Task: estimate the PET-MAD-S 1.6 (machine-learned potential) result for PdCuSn8 [C222].
Answer: bulk modulus K 54 GPa

Q: What does PET-OMAD-S (machine-learned potential) give for Ir6GeSi2 [P-6]?
A: The bulk modulus K is 251 GPa.

Q: What does PET-OMat-S (machine-learned potential) give for FeCoB2 [I-4m2]?
A: The bulk modulus K is 268 GPa.

Q: What does GGA-PBE give for PdHgPb4 [I422]?
A: The bulk modulus K is 52 GPa.

Q: What does rev-vdW-DF2 give for K3BaSe2Br [P4/mmm]?
A: The bulk modulus K is 20 GPa.

Q: What does MACE-MPA-0 (machine-learned potential) give for MoCo4Ni3 [P-4m2]?
A: The bulk modulus K is 215 GPa.

Task: estimate the vdW-DF-cx result for K5Cl4I [R-3m].
Answer: bulk modulus K 16 GPa

Q: What does WC give for Li2Pt [P6/mmm]?
A: The bulk modulus K is 75 GPa.

Task: estimate the GGA-PBE result for NaCaLaCl6 [P312].
Answer: bulk modulus K 24 GPa

Task: estimate the PET-OMat-S (machine-learned potential) result for L21 TaFe2Al.
Answer: bulk modulus K 221 GPa

Q: What does MACE-MPA-0 (machine-learned potential) give for ZrHfN2 [P4/mmm]?
A: The bulk modulus K is 267 GPa.

Q: What does MACE-MPA-0 (machine-learned potential) give for Pd5NiSi3 [Amm2]?
A: The bulk modulus K is 165 GPa.

Q: What does GGA-PBEsol give for InGaAlP3 [P3m1] (on the lattice of InGaAlAs3)?
A: The bulk modulus K is 45 GPa.

Q: What does MACE-MPA-0 (machine-learned potential) give for HgMg2SSe2 [Imm2]?
A: The bulk modulus K is 46 GPa.

Task: estimate the MACE-MPA-0 (machine-learned potential) result for LuScTa2O8 [C2].
Answer: bulk modulus K 162 GPa

Q: What does MACE-MPA-0 (machine-learned potential) give for LaEuRu4Al6 [P6/mmm]?
A: The bulk modulus K is 111 GPa.

Q: What does LDA give for anti-Ruddlesden–Popper Ca4As2O?
A: The bulk modulus K is 65 GPa.

Q: What does GGA-PBEsol give for TaVN [P4/nmm]?
A: The bulk modulus K is 302 GPa.

Q: What does MACE-MPA-0 (machine-learned potential) give for Cd6Sb3As [R-3m]?
A: The bulk modulus K is 34 GPa.

Q: What does Stillinger-Weber (force field) give for Cd5ZnS3Se3 [P3m1]?
A: The bulk modulus K is 63 GPa.

Task: estimate the LDA result for CaPbSe2 [R-3m].
Answer: bulk modulus K 58 GPa

Task: estimate the rigid-ion Morse (force field) result for Sr2ZrTiO6 [Amm2] (remark: doubtful).
Answer: bulk modulus K 175 GPa

Task: estimate the GGA-PBEsol result for Ta2NbC3 [P-62c] (on the lattice of Ta2NbN3).
Answer: bulk modulus K 336 GPa

Task: estimate the PET-OMat-S (machine-learned potential) result for rutile NbO2 [P42/mnm].
Answer: bulk modulus K 231 GPa
Measurements on NbO2 (tetragonal, I41/a) find a bulk modulus of 234.55 GPa (298 K, isothermal, Hill average from single-crystal constants, ultrasonic pulse).